DFT results

In4 O8 Sn1 (C2/m, No. 12), uniaxially strained by -2.4% along [001] by LMBJ -> calculated smallest direct gap 3.387 eV